Calculated properties

When MgMn2Hg2Te5 (space group Cm) (spins alternating (010) planes) is calculated with HSE06, the calculated E_gap is 1.6 eV. When C6N4 (space group P21/c) is calculated with LDA (remark: doubtful: it includes the strain energy of another functional's geometry), the heat of formation is 0.7 eV/atom.